Simulation summary

Crystal, Symmetry, Method, DOS within ~0.4 eV of EF [states/eV per atom]
Zr2N, P-3m1, r²SCAN+SOC, 0.722